DFT results

HSE06-D3(BJ)//r2SCAN+rVV10 predicts that the reaction Ru(dmbd)(CO)3 → Ru(dmbd)(CO)2* + CO (Ru(dmbd)(CO)3 = tricarbonyl(2,3-dimethylbutadiene)ruthenium) on Si(110) covered by a monolayer of hydrogen (one atom bound to each uppermost Si) (1.25 nm² periodic slab model) (remark: r2SCAN+rVV10 missed its lab check on barriers) has an activation energy from the adsorbed state of 1.60 eV and an E_TS − E(separated reactants) of 1.05 eV. r2SCAN+rVV10 predicts that the reaction [C2H3O2]* + MoCl5 → Cl* + [C2H3O2]MoCl4* at a full inhibitor layer of acetic acid (bound by AcOH + OH* → C2H3O2* + H2O; 4.1 per nm²), less one molecule per cell, on amorphous MoO3, OH coverage 4.1 nm⁻² (native MoOx model) (1.46 nm² periodic slab model) (remark: not checked against measurements; an unconfirmed saddle; one patch of a glass that a learned potential made; the reference layer relaxed to a lower form) has an activation energy from the adsorbed state of 1.38 eV. rev-vdW-DF2//r2SCAN+rVV10 predicts that the reaction Ru(tmm)(CO)3 → Ru(tmm)(CO)2* + CO* (Ru(tmm)(CO)3 = tricarbonyl(trimethylenemethane)ruthenium) at a full inhibitor layer of CF3C2H4SH (bound by CF3C2H4SH → C3H4SF3* + ½ H2; 5.6 per nm²), less one molecule per cell, on clean (100) surface of TiN (1.78 nm² periodic slab model) (remark: not checked against measurements; a structure isn't fully relaxed; from a constrained structure, not a true saddle; its electronic state is in doubt) has an activation energy from the adsorbed state of 3.37 eV. HSE06-D3(BJ)//r2SCAN+rVV10 predicts that the reaction O-H* + Mn(EtCp)2 → O-Mn(EtCp)* + EtCpH (Mn(EtCp)2 = bis(ethylcyclopentadienyl)manganese) on amorphous SiO2 with 4.1 OH/nm² (1.45 nm² periodic slab model) (remark: r2SCAN+rVV10 missed its lab check on barriers; includes a change of spin, on which the methods differ by about 1 eV; one patch of a glass that a learned potential made; the slab has a lower form) has an activation energy from the adsorbed state of 0.21 eV. optB88-vdW//r2SCAN+rVV10 predicts that the reaction N-H* + RuCp2 → N-Ru(C5H5)* + CpH (RuCp2 = bis(cyclopentadienyl)ruthenium) on NH2/OH/NH-terminated amorphous Si2N2O (1.7, 3.4 and 3.4 groups/nm², respectively) (1.18 nm² periodic slab model) (remark: r2SCAN+rVV10 missed its lab check on barriers; its edge-sharing tetrahedra may be unusually reactive; one patch of a glass that a learned potential made; the slab has a lower form) has an activation energy from the adsorbed state of 2.25 eV and an E_TS − E(separated reactants) of 1.36 eV. rev-vdW-DF2//r2SCAN+rVV10 predicts that the reaction Mo(NtBu)2(NMe2)* + H2 → MoH(NtBu)2* + HNMe2 on wurtzite CoO(0001) with 5.7 bridging OH per nm² (a model of cobalt's native oxide), carrying the product of O-H* + Mo(NtBu)2(NMe2)2 → O-Mo(NtBu)2(NMe2)* + HNMe2 (1.40 nm² periodic slab model) (remark: not checked against measurements; the reference surface relaxed to a lower form; this method nearly closes the oxide's gap) has an activation energy from the adsorbed state of 1.27 eV, an E_TS − E(separated reactants) of 1.21 eV, a reaction energy with the products still adsorbed, referenced to the separated reactants of -0.16 eV, a reaction energy from the separated reactants to the separated products of 0.97 eV and a product desorption energy of 1.12 eV. HSE06-D3(BJ)//r2SCAN+rVV10 gives the reaction [C4H9S]* + Y(MeCp)3 → MeCp* + [C4H9S]Y(MeCp)2 (Y(MeCp)3 = tris(methylcyclopentadienyl)yttrium) at a full inhibitor layer of butanethiol (bound by BuSH + OH* → C4H9S* + H2O; 3.3 per nm²) on amorphous HfO2 with 6.7 OH/nm² (1.19 nm² periodic slab model) (remark: not checked against measurements; crowded by its periodic images; from a constrained structure, not a true saddle; one patch of a glass that a learned potential made) an activation energy from the adsorbed state of 1.35 eV. rev-vdW-DF2//r2SCAN+rVV10 gives the reaction Ge-H* + Ru(EtCp)2 → Ge-Ru(EtCp)* + EtCpH (Ru(EtCp)2 = bis(ethylcyclopentadienyl)ruthenium) on 2×1 reconstruction of the Si0.5Ge0.5 (100) surface terminated with one hydrogen per dimerized atom (1.22 nm² periodic slab model) (remark: r2SCAN+rVV10 missed its lab check on barriers; one random arrangement of the alloy) an activation energy from the adsorbed state of 1.68 eV and an E_TS − E(separated reactants) of 1.06 eV. optB88-vdW//r2SCAN+rVV10 predicts that the reaction [C2H3O2]* + MoO2(acac)2 → acac* + [C2H3O2]MoO2(acac)* (MoO2(acac)2 = bis(acetylacetonato)dioxomolybdenum) at a full inhibitor layer of acetic acid (bound by AcOH + OH* → C2H3O2* + H2O; 5.4 per nm²) on amorphous Al2O3 with 7.2 OH/nm² (1.11 nm² periodic slab model) (remark: not checked against measurements; a higher saddle may lie on the way; crowded by its periodic images; from a constrained structure, not a true saddle; one patch of a glass that a learned potential made; the reference layer relaxed to a lower form; the slab has a lower form) has an activation energy from the adsorbed state of 2.80 eV. r2SCAN+rVV10 gives the reaction Mo(NMe2)3* + H2 → MoH(NMe2)2* + HNMe2 on disordered RuO2 layer on Ru(0001), with 3.8 OH per nm² (a model of ruthenium's native oxide), carrying the product of O-H* + Mo(NMe2)4 → O-Mo(NMe2)3* + HNMe2 (1.57 nm² cell) (remark: not checked against measurements; one patch of a glass that a learned potential made; the precursor's own reaction is doubtful) an activation energy from the adsorbed state of 1.79 eV, an E_TS − E(separated reactants) of 1.70 eV, a reaction energy with the products still adsorbed, referenced to the separated reactants of 0.15 eV, a reaction energy from the separated reactants to the separated products of 1.06 eV and a product desorption energy of 0.91 eV. HSE06-D3(BJ)//r2SCAN+rVV10 gives the reaction MoCl4* + H2 → MoHCl3* + HCl on amorphous WO3 with 4.1 OH per nm² (a model of tungsten's native oxide), carrying the product of O-H* + MoCl5 → O-MoCl4* + HCl (1.46 nm² cell) (remark: not checked against measurements; one patch of a glass that a learned potential made; the precursor's own reaction is doubtful) an activation energy from the adsorbed state of 0.96 eV, an E_TS − E(separated reactants) of 0.91 eV, a reaction energy with the products still adsorbed, referenced to the separated reactants of 0.69 eV, a reaction energy from the separated reactants to the separated products of 0.72 eV and a product desorption energy of 0.03 eV. r2SCAN+rVV10 gives the reaction Hf(NEtMe)4 → C12H31HfN4* + H* (by C-H scission, on the surface's metal atoms; Hf(NEtMe)4 = tetrakis(ethylmethylamido)hafnium) on Mo(110) surface covered by half a monolayer of oxygen on triply coordinated sites in a (2×1) pattern (1.12 nm² periodic slab model) (remark: this method missed its lab check on barriers; crowded by its periodic images; other bonds change too) an activation energy from the adsorbed state of 0.47 eV and an E_TS − E(separated reactants) of -2.46 eV. r2SCAN+rVV10 gives the reaction Ru(dmbd)(CO)3 → Ru(dmbd)(CO)2* + CO* (Ru(dmbd)(CO)3 = tricarbonyl(2,3-dimethylbutadiene)ruthenium) on clean c-TaN(100), distorted (1.54 nm² periodic slab model) (remark: this method missed its lab check on barriers; a lower path may exist; a structure isn't fully relaxed; an unconfirmed saddle; includes a rearrangement of the surface; its electronic state is in doubt; the adsorbed molecule has a nearly broken bond; the ideal slab's distortion is peculiar to this cell) an activation energy from the adsorbed state of 1.05 eV. optB88-vdW//r2SCAN+rVV10 predicts that the reaction RuO4 → RuO4* (between the inhibitors) at a full inhibitor layer of butanoic acid (bound by nPrCOOH → C4H7O2* + ½ H2; 6.3 per nm²) on clean Ru(0001) (1.57 nm² periodic slab model) (remark: not checked against measurements; the adsorbed precursor is ionized, so this holds only at about one per cell; the inhibitors move aside, over an unknown barrier; the top may be a constrained point on the way into the layer) has an activation energy from the adsorbed state of 2.58 eV. optB88-vdW//r2SCAN+rVV10 predicts that the reaction O-H* + Ru(dmbd)(CO)3 → O-Ru(CO)3(dmbd·H)* (Ru(dmbd)(CO)3 = tricarbonyl(2,3-dimethylbutadiene)ruthenium) on amorphous InGaZnO4 with 6.9 OH per nm² (1.16 nm² cell) (remark: r2SCAN+rVV10 missed its lab check on barriers; a lower path may exist; one patch of a glass that a learned potential made; the slab has a lower form) has an activation energy from the adsorbed state of 1.72 eV and an E_TS − E(separated reactants) of 0.70 eV. optB88-vdW//r2SCAN+rVV10 gives the reaction Ge-H* + MoCl5 → Ge-MoCl4* + HCl on Ge(100)-(2×1):H with one H per dimer atom (1.28 nm² periodic slab model) (remark: r2SCAN+rVV10 missed its lab check on barriers; an electron probably moves on adsorption) an activation energy from the adsorbed state of 0.57 eV. HSE06-D3(BJ)//r2SCAN+rVV10 predicts that the reaction N-H* + Ru(dmbd)(CO)3 → N-Ru(CO)3(dmbd·H)* (Ru(dmbd)(CO)3 = tricarbonyl(2,3-dimethylbutadiene)ruthenium) on amorphous Si3N4 with 4.3 × 10¹⁴ F/cm² and 4.3 × 10¹⁴ NH/cm² (1.16 nm² periodic slab model) (remark: r2SCAN+rVV10 missed its lab check on barriers; its edge-sharing tetrahedra may be unusually reactive; one patch of a glass that a learned potential made; the slab has a lower form) has an activation energy from the adsorbed state of 2.14 eV and an E_TS − E(separated reactants) of 1.23 eV. RPBE//r2SCAN+rVV10 predicts that the reaction Co(CO)3(NO) → Co(CO)3* + NO* on clean Co(0001) (0.84 nm² periodic slab model) (remark: r2SCAN+rVV10 missed its lab check on barriers) has an activation energy from the adsorbed state of 0.41 eV and an E_TS − E(separated reactants) of -0.20 eV. rev-vdW-DF2//r2SCAN+rVV10 gives the reaction C2H3O2* → CH3* + CO2 at a full inhibitor layer of acetic acid (bound by AcOH → C2H3O2* + ½ H2; 7.2 per nm²) on bare Pt(111) (1.67 nm² cell) (remark: r2SCAN+rVV10 missed its lab check on layers' densities and losses; a higher saddle may lie on the way) an energy barrier of 2.45 eV. rev-vdW-DF2//r2SCAN+rVV10 predicts that the reaction C5H4N* + H2 → pyridine + H* at a full inhibitor layer of pyridine (bound by pyridine → C5H4N* + H*; 3.8 per nm²) on bare C54-TiSi2(001) (1.57 nm² cell) (remark: r2SCAN+rVV10 missed its lab check on layers' densities and losses; a higher saddle may lie on the way; other bonds change too; the slab has a lower form) has an activation energy from the adsorbed state of 1.33 eV and an E_TS − E(separated reactants) of 1.19 eV. rev-vdW-DF2//r2SCAN+rVV10 predicts that the reaction SiMe2(tBu)(NMe2) → C8H20NSi* + H* (by C-H scission; SiMe2(tBu)(NMe2) = (tert-butyl)(dimethylamino)dimethylsilane) on clean W(110) (1.13 nm² periodic slab model) (remark: r2SCAN+rVV10 missed its lab check on barriers) has an activation energy from the adsorbed state of 0.36 eV and an E_TS − E(separated reactants) of -0.59 eV. optB88-vdW//r2SCAN+rVV10 predicts that the reaction MoCl5 → MoCl4* + Cl* at a full inhibitor layer of butanethiol (bound by BuSH → C4H9S* + ½ H2; 7.0 per nm²) on clean Rh(111) (0.99 nm² periodic slab model) (remark: not checked against measurements; a structure isn't fully relaxed; a surface atom is drawn up, over an unknown barrier; from a constrained structure, not a true saddle; its electronic state is in doubt; r2SCAN+rVV10's magnetism here may be an artefact; the adsorbed precursor is ionized, so this holds only at about one per cell) has an activation energy from the adsorbed state of 4.73 eV. optB88-vdW//r2SCAN+rVV10 predicts that the reaction Ru(acac)2(CO)2 → Ru(acac)(CO)2* + acac* (Ru(acac)2(CO)2 = bis(acetylacetonato)dicarbonylruthenium) on clean Cu(111) (1.48 nm² periodic slab model) (remark: r2SCAN+rVV10 missed its lab check on barriers; a higher saddle may lie on the way; the adsorbed molecule has a nearly broken bond) has an activation energy from the adsorbed state of 0.25 eV. ωB97M-V//r2SCAN+rVV10 gives the reaction Ru(EtCp)* + H2 → RuH* + EtCpH on hydroxylated monoclinic ZrO2(-111), with 4.5 bridging OH per nm², carrying the product of O-H* + Ru(EtCp)(dmpd) → O-Ru(EtCp)* + Hdmpd (1.33 nm² periodic slab model) (remark: not checked against measurements; a barrierless path may exist; from a constrained structure, not a true saddle; includes a rearrangement of the surface) an activation energy from the adsorbed state of 0.30 eV.